Formula  Space group  Functional  Result
lanthanum cobalt oxide (La₄Co₃O₁₀)  Fmm2, No. 42  DFT-HSE06  max abs(m) in Co atomic spheres 2.22 μB
strontium niobium selenide (SrNb₄Se₈)  C2/m, No. 12  DFT-HSE06  max abs(m) in Nb atomic spheres 0.46 μB
sodium tin vanadium bromide (NaSn₂VBr₈)  P2/m, No. 10  DFT-HSE06  max abs(m) in V atomic spheres 1.84 μB
C₂₆H₂₈Cl₂CuN₄Se₄  P1̄, No. 2  DFT-HSE06  max abs(m) in Cu atomic spheres 0.66 μB
sodium lutetium fluoride (Na₃LuF₇)  Cm, No. 8  DFT-HSE06  max abs(m) in F atomic spheres 0.27 μB
Cs2KMn2Cl7  I4/mmm  DFT-HSE06  max abs(m) in Mn atomic spheres 4.46 μB
strontium lanthanum iron oxide (Sr₂LaFe₂O₇)  I4/mmm, No. 139  DFT-HSE06  max abs(m) in Fe atomic spheres 3.77 μB; max abs(m) in O atomic spheres 0.15 μB
C₉H₁₁CuNO₃  P1̄, No. 2  DFT-HSE06  max abs(m) in Cu atomic spheres 0.72 μB
manganese tantalum oxide (MnTaO₄)  C2/m, No. 12  DFT-HSE06  max abs(m) in Mn atomic spheres 3.24 μB
strontium lanthanum cobalt oxide (Sr₃LaCo₄O₁₂)  Pm, No. 6  DFT-HSE06  max abs(m) in Co atomic spheres 0.98 μB; max abs(m) in O atomic spheres 0.10 μB
sodium mercury manganese chloride (NaHgMnCl₅)  C2/c, No. 15  DFT-HSE06  max abs(m) in Mn atomic spheres 4.33 μB
MnHCl₄  C2/c, No. 15  DFT-HSE06  max abs(m) in Mn atomic spheres 3.71 μB
Y4Ni3MnO12  P-1  DFT-HSE06  max abs(m) in Mn atomic spheres 2.70 μB; max abs(m) in Ni atomic spheres 1.64 μB
hafnium niobium selenide (Hf₂NbSe₆)  C2/m, No. 12  DFT-HSE06  max abs(m) in Nb atomic spheres 0.41 μB
Na2FeAlO4  P2/m  DFT-HSE06  max abs(m) in Fe atomic spheres 4.04 μB; max abs(m) in O atomic spheres 0.21 μB
barium strontium molybdenum oxide (Ba₃SrMo₂O₉)  P3̄m1, No. 164  DFT-HSE06  max abs(m) in Mo atomic spheres 0.45 μB